{"formula": "Ni3ZnN", "sg": "Pm-3m", "case": "(100) surface", "xc": "r²SCAN", "remark": "on the NiZn side of (100), with the saddle 0.29 eV below the gas", "barrier to splitting gaseous CO2 in r2SCAN [eV]": 0.00}
{"formula": "KY2Bi20Cu12O24Se10", "sg": "P4mm", "case": "(001) surface", "xc": "r²SCAN", "remark": "on the K side of (001), with the saddle 0.20 eV below the gas", "barrier to splitting gaseous CO2 in r2SCAN [eV]": 0.00}
{"formula": "Ca2Hg5In", "sg": "Pmmn", "case": "(001) surface", "xc": "r²SCAN", "remark": "on (001), next to Ca", "barrier to splitting gaseous CO2 in r2SCAN [eV]": 0.79, "barrier to splitting adsorbed CO2 in r2SCAN [eV]": 1.39, "transition-state energy for splitting CO2 in r2SCAN [eV]": 0.79, "energy of CO2's fragments side by side in r2SCAN [eV]": 0.65}
{"formula": "Pd6SnSi2", "sg": "P-6", "case": "(11-21) surface", "xc": "r²SCAN", "remark": "on the PdSi side of (11−21), nearest to Pd and Si", "barrier to splitting gaseous CO2 in r2SCAN [eV]": 0.50}